First-principles data

## gas-phase ion-pair formation e⁻ + InMe(dmae) → In(dmae)⁺ + CH3⁻ + e⁻, dmae: 2-dimethylaminoethoxo
B2GP-PLYP-D3(BJ)//ωB97X-D3(BJ) results
remark: not checked against measurements
thermochemical threshold at 0 K: 8.29 eV

## dissociative electron capture by gaseous HfF₄(CO) to give HfF₃(CO) + F⁻
r2SCAN-D4//ωB97X-D3(BJ) results
remark: not checked against measurements
thermochemical threshold at 0 K: 3.04 eV

## RuH₂(PF₃)₃⁻ + PF₃ channel of dissociative attachment to RuH₂(PF₃)₄ in the gas phase
ωB97M-V//ωB97X-D3(BJ) results
remark: not checked against measurements
thermochemical threshold at 0 K: -0.34 eV

## formation of the NbBr₂⁺/Br⁻ ion pair in electron collisions with free NbBr₃ molecules
PBE0-D3(BJ)//ωB97X-D3(BJ) results
remark: not checked against measurements
thermochemical threshold at 0 K: 8.29 eV

## gas-phase dissociative ionization e⁻ + InMe(SH) → InMe⁺ + SH + 2 e⁻
B2GP-PLYP-D3(BJ)//ωB97X-D3(BJ) results
remark: not checked against measurements
thermochemical threshold at 0 K: 9.11 eV

## gas-phase dissociative electron attachment e⁻ + Zr(CH2Ph)Cl3 → Zr(CH2Ph)Cl2 + Cl⁻
r2SCAN-D4//ωB97X-D3(BJ) results
remark: not checked against measurements
thermochemical threshold at 0 K: 1.18 eV

## gas-phase electron-impact dissociative ionization W(PF₃)₃ + e⁻ → PF₃⁺ + W(PF₃)₂ + 2e⁻
ωB97M-V//ωB97X-D3(BJ) results
remark: not checked against measurements
thermochemical threshold at 0 K: 14.13 eV

## gas-phase dissociative ionization e⁻ + IrMe(CO)2 → IrMe(CO) + CO⁺ + 2 e⁻
PBE0-D3(BJ)//ωB97X-D3(BJ) results
remark: not checked against measurements
thermochemical threshold at 0 K: 16.16 eV